Calculated properties

RuO4 adsorbed on a full inhibitor layer of butanoic acid (bound by nPrCOOH → C4H7O2* + ½ H2; 6.3 per nm²) on bare (0001) face of ruthenium (1.57 nm² cell) was studied in r2SCAN+rVV10 (remark: it binds more strongly between the inhibitors; the adsorbed precursor is ionized, so this holds only at about one per cell), where its shortest distance from the molecule's O to an inhibitor's H equals 2.33 Å, its height of the precursor's Ru above the undisturbed layer's top heavy atom equals 2.3 Å and its net Bader charge of the adsorbed molecule equals -0.50 e.
Within rev-vdW-DF2//r2SCAN+rVV10, the reaction O-H* + HfCp(OMe)3 → O-Hf(OMe)3* + CpH (HfCp(OMe)3 = (cyclopentadienyl)trimethoxohafnium) at a full inhibitor layer of butanethiol (bound by BuSH + OH* → C4H9S* + H2O; 3.3 per nm²), less one molecule per cell, on amorphous HfO$_{2}$ surface with an OH density of 6.7 nm⁻² (1.19 nm² cell) (remark: not checked against measurements; one patch of a glass that a learned potential made) is found to have a transition-state energy (relative to the separated reactants) of 0.01 eV, an activation barrier (from the adsorbed state) of 1.26 eV, a shift of the transition-state energy by the inhibitor (inhibited less uninhibited surface, each at its best site) of 1.29 eV, a reaction energy (from the separated reactants to the adsorbed products) of -0.76 eV and a reaction energy (from the separated reactants to the separated products) of -0.53 eV.
Within rev-vdW-DF2//r2SCAN+rVV10, H2 adsorbed on Cu2O(100) with 5.6 bridging OH per nm² (a model of copper's native oxide), carrying the product of O-H* + CoCp2 → O-Co(C5H5)* + CpH (1.43 nm² cell) (remark: not checked against measurements; a bond of the adsorbed molecule is much longer than in the gas; the precursor's own reaction is doubtful) is found to have a molecular adsorption energy (negative if bound) of -0.34 eV.
MoCl5 adsorbed on a full inhibitor layer of butanethiol (bound by BuSH → C4H9S* + H*; 4.4 per nm²), less one molecule per cell, on bare Pnma-NiSi(010) (b < a, c) (1.13 nm² cell) was studied in transition-state theory on optB88-vdW//r2SCAN+rVV10 (remark: not checked against measurements; the reference layer relaxed to a lower form; the slab has a lower form; with estimated vibrations), where its Arrhenius activation energy of molecular desorption (400 °C) equals 1.59 eV, its log10 of the rate constant of molecular desorption in s⁻¹ (250 °C) equals 2.2, its log10 of the rate constant of molecular desorption in s⁻¹ (400 °C) equals 5.6 and its log10 of the rate constant of molecular desorption in s⁻¹ (550 °C) equals 7.8.
A full inhibitor layer of (dimethylamino)dimethyl(3,3,3-trifluoropropyl)silane (bound by SiMe2(C2H4CF3)(NMe2) → SiC6H13NF3* + CH3*) on bare (110) face of tungsten (1.48 nm² cell, 1.3 molecules per nm²) was studied in r2SCAN+rVV10 (remark: this method missed its lab check on layers' densities and losses; this form may be reached only by further steps), where its mean reaction energy per molecule equals -2.88 eV.
Within transition-state theory on ωB97M-V//r2SCAN+rVV10, H2O adsorbed on a full inhibitor layer of butyltrihydroxysilane (bound by Si(nBu)(OH)3 + H* → SiC4H11O2* + H2O; 2.8 per nm²) on amorphous SiO$_{2}$ surface with an OH density of 4.1 nm⁻² (1.45 nm² cell) (remark: r2SCAN+rVV10 missed its lab check on layers' densities and losses; one patch of a glass that a learned potential made; the slab has a lower form) is found to have a Arrhenius activation energy of molecular desorption (250 °C) of 0.69 eV, a log10 of the rate constant of molecular desorption in s⁻¹ (150 °C) of 7.8, a log10 of the rate constant of molecular desorption in s⁻¹ (250 °C) of 9.4, a log10 of the rate constant of molecular desorption in s⁻¹ (350 °C) of 10.4 and a log10 of the rate constant of molecular desorption in s⁻¹ (450 °C) of 11.2.
Within transition-state theory on rev-vdW-DF2//r2SCAN+rVV10, the reaction N-H* + Mo(PhEt)2 → N-Mo(PhEt)(PhEt·H)* (Mo(PhEt)2 = bis(ethylbenzene)molybdenum) on β-Si$_{3}$N$_{4}$(0001) surface with OH and NH densities of 6.0 and 6.0 nm⁻², respectively (1.50 nm² cell, gas at 10 Pa) (remark: this method missed its lab check on sticking probabilities; a lower path may exist; a structure isn't fully relaxed; its electronic state is in doubt; the path runs on past a lower product; the product can fall back, so it assumes a further step that takes 1 s; the slab has a lower form; with estimated vibrations) is found to have a log10 of the net rate per site in s⁻¹, ignoring competing reactions (150 °C) of -62.6, a log10 of the net rate per site in s⁻¹, ignoring competing reactions (250 °C) of -53.5, a log10 of the net rate per site in s⁻¹, ignoring competing reactions (350 °C) of -47.4 and a log10 of the net rate per site in s⁻¹, ignoring competing reactions (450 °C) of -42.9.
MoO2Cl2 adsorbed on a full inhibitor layer of butanethiol (bound by BuSH → C4H9S* + ½ H2; 7.0 per nm²) on bare Rh(111) (0.99 nm² cell, gas at 10 Pa) was studied in transition-state theory on rev-vdW-DF2//r2SCAN+rVV10 (remark: not checked against measurements; its electronic state is in doubt; r2SCAN+rVV10's magnetism here may be an artefact; with estimated vibrations), where its log10 of the equilibrium fractional coverage by the intact molecule, ignoring reactions (400 °C) equals -10.2.